DFT results

- clean amorphous HfO2, (cyclopentadienyl)tris(dimethylamido)hafnium adsorbed, cell footprint 1.19 nm²: transition-state theory on HSE06-D3(BJ)//r2SCAN+rVV10 (remark: not checked against measurements; crowded by its periodic images; one patch of a glass that a learned potential made) molecular desorption activation energy from the local Arrhenius slope at 250 °C 3.20 eV, log10 k_des (k_des in s⁻¹) for desorption of the intact molecule at 150 °C -14.3, log10 k_des (k_des in s⁻¹) for desorption of the intact molecule at 250 °C -7.0, log10 k_des (k_des in s⁻¹) for desorption of the intact molecule at 350 °C -2.1, log10 k_des (k_des in s⁻¹) for desorption of the intact molecule at 450 °C 1.5